Computed values

3C-gallium(III) phosphide, (001) biaxial strain, ε = +0.5%
functional: GGA-PBEsol
calculated band-gap energy: 1.38 eV
measured: unstrained GaP (zinc blende, F-43m): band gap = 2.26 eV (indirect)